DFT results

At the r2SCAN level, Sc4SiSe2S (space group P2/m) shows an atomic volume of 19.8 Å³/atom. At the r2SCAN+rVV10 level, orthorhombic Bi2HfCs2 (space group #72) shows a mean Bader atomic volume of cesium of 44.9 Å³, a mean Bader atomic volume of hafnium of 20.4 Å³ and a mean Bader atomic volume of bismuth of 62.9 Å³. At the r2SCAN level, orthorhombic La5Si2C2 (space group #55) shows a ħω_p of 1.00 eV, a root-mean-square Fermi velocity of 2.61 ×10⁵ m/s, a figure of merit ρ_0λ of 136 ×10⁻¹⁶ Ω m², an ω_p,min of 0.87 eV, a maximum Drude plasma frequency of 1.07 eV and a ρλ product along the best axis of 121 ×10⁻¹⁶ Ω m². At the r2SCAN+rVV10 level, triclinic C12H8CdN8S2 (space group #2) shows an elastic stiffness C44 of 15.4 GPa, an elastic stiffness C55 of 13.8 GPa, an elastic stiffness C66 of 19.0 GPa, an elastic stiffness C14 of -9.2 GPa, an elastic stiffness C15 of -10.6 GPa and an elastic stiffness C16 of 11.9 GPa. According to r2SCAN, monoclinic hafnium pyrophosphate (space group #14) has an average QTAIM charge of Hf of 2.88 e, an average QTAIM charge of P of 3.92 e and an average QTAIM charge of O of -1.53 e. According to r2SCAN, tetragonal OsRa3O7 (space group #127) has an effective mass of electrons in the (001) plane of 1.5 m_0 and a conduction-band effective mass along c of 2.9 m_0. At the r2SCAN level, La8Sn5Sb (space group I-4) shows a K_0 of 50 GPa. According to r2SCAN, Dy2Rh3Si5 (space group C2/c) has an optical dielectric constant (real part, 633 nm) of 4.4 and an optical dielectric constant (imaginary part, 633 nm) of 16.